Simulation summary

lead gallium tantalum nitride (Pb2GaTaN4) (P4mm) was studied in PBEsol, where its volume per atom equals 15 Å³/atom.